First-principles data

DFT-PBEsol run on K3Pt3Si2Bi (P-62m, hexagonal) finished: magnetic moment = 0.00 μB/atom
DFT (r2SCAN) run on CuTa2Se4 (Pmn21, orthorhombic) finished: magnetic moment = 0.00 μB/atom